Calculated properties

C24H16N2 in #8; r²SCAN + SOC; SOC-induced valence-band spin splitting 0.00 meV; CB spin splitting 0.00 meV
Cs2KInBi2 in #72; r²SCAN + SOC; SOC-induced valence-band spin splitting 0.00 meV; α (VB spin splitting) 0.00 eV Å; CB spin splitting 0.00 meV; conduction-band spin-splitting coefficient α 0.00 eV Å
Na4Tl3CoO8 in #166; r²SCAN + SOC; SOC-induced valence-band spin splitting 0.00 meV; α (VB spin splitting) 0.00 eV Å; CB spin splitting 0.00 meV; conduction-band spin-splitting coefficient α 0.00 eV Å
Pb3Ga3Ge2SbO14 in #150; r²SCAN + SOC; SOC-induced valence-band spin splitting 13 meV; CB spin splitting 0.00 meV
BaLuIO6 in #149; r²SCAN + SOC; SOC-induced valence-band spin splitting 54 meV; CB spin splitting 0.00 meV
Na2CeAg2S4 in C2/m; r²SCAN + SOC; SOC-induced valence-band spin splitting 0.00 meV; α (VB spin splitting) 0.00 eV Å; CB spin splitting 0.00 meV; conduction-band spin-splitting coefficient α 0.00 eV Å
SrWO4 in #14; r²SCAN + SOC; SOC-induced valence-band spin splitting 0.00 meV; α (VB spin splitting) 0.00 eV Å; CB spin splitting 0.00 meV; conduction-band spin-splitting coefficient α 0.00 eV Å
Fr2RbScCl6 in #225; r²SCAN + SOC; SOC-induced valence-band spin splitting 0.00 meV; α (VB spin splitting) 0.00 eV Å; CB spin splitting 0.00 meV; conduction-band spin-splitting coefficient α 0.00 eV Å
Cs3YAc2S6 in C2/m; r²SCAN + SOC; SOC-induced valence-band spin splitting 0.00 meV; α (VB spin splitting) 0.00 eV Å; CB spin splitting 0.00 meV; conduction-band spin-splitting coefficient α 0.00 eV Å
Li5AlO4 in Pbca; r²SCAN + SOC; SOC-induced valence-band spin splitting 0.00 meV; α (VB spin splitting) 0.00 eV Å; CB spin splitting 0.00 meV; conduction-band spin-splitting coefficient α 0.00 eV Å
Cs6OBr4 in #167; r²SCAN + SOC; SOC-induced valence-band spin splitting 0.00 meV; α (VB spin splitting) 0.00 eV Å; CB spin splitting 0.00 meV; conduction-band spin-splitting coefficient α 0.00 eV Å
Tl2HgSnS4 in #121; r²SCAN + SOC; SOC-induced valence-band spin splitting 0.00 meV; CB spin splitting 0.00 meV; conduction-band spin-splitting coefficient α 0.12 eV Å
CuGeON in #26; r²SCAN + SOC; SOC-induced valence-band spin splitting 6 meV; CB spin splitting 0.00 meV
C17H14O6S in #2; r²SCAN + SOC; SOC-induced valence-band spin splitting 0.00 meV; α (VB spin splitting) 0.00 eV Å; CB spin splitting 0.00 meV; conduction-band spin-splitting coefficient α 0.00 eV Å
Cs2BaNb2O7 in #12; r²SCAN + SOC; SOC-induced valence-band spin splitting 0.00 meV; α (VB spin splitting) 0.00 eV Å; CB spin splitting 0.00 meV; conduction-band spin-splitting coefficient α 0.00 eV Å
SrZn(AsO4)(OH) in #19; r²SCAN + SOC; SOC-induced valence-band spin splitting 0.00 meV; CB spin splitting 0.00 meV
TlGeCl3 in P21/m; r²SCAN + SOC; SOC-induced valence-band spin splitting 0.00 meV; α (VB spin splitting) 0.00 eV Å; CB spin splitting 0.00 meV; conduction-band spin-splitting coefficient α 0.00 eV Å
K2CeMgTe4 in #10; r²SCAN + SOC; SOC-induced valence-band spin splitting 0.00 meV; α (VB spin splitting) 0.00 eV Å; CB spin splitting 0.00 meV; conduction-band spin-splitting coefficient α 0.00 eV Å
SrSb2F12 in #5; r²SCAN + SOC; SOC-induced valence-band spin splitting 0.00 meV; CB spin splitting 0.00 meV
monoclinic CsHSO4; r²SCAN + SOC; SOC-induced valence-band spin splitting 0.00 meV; α (VB spin splitting) 0.00 eV Å; CB spin splitting 0.00 meV; conduction-band spin-splitting coefficient α 0.00 eV Å
Li3BiO3 in P-1; r²SCAN + SOC; SOC-induced valence-band spin splitting 0.00 meV; α (VB spin splitting) 0.00 eV Å; CB spin splitting 0.00 meV; conduction-band spin-splitting coefficient α 0.00 eV Å
FeTeS in #31; r²SCAN + SOC; SOC-induced valence-band spin splitting 12 meV; CB spin splitting 12 meV
Ba3Y2WO9 in #164; r²SCAN + SOC; SOC-induced valence-band spin splitting 0.00 meV; α (VB spin splitting) 0.00 eV Å; ΔSO (conduction band) 0.35 eV; CB spin splitting 0.00 meV; conduction-band spin-splitting coefficient α 0.00 eV Å
KInAl2Cl8 in #148; r²SCAN + SOC; SOC-induced valence-band spin splitting 0.00 meV; α (VB spin splitting) 0.00 eV Å; CB spin splitting 0.00 meV; conduction-band spin-splitting coefficient α 0.00 eV Å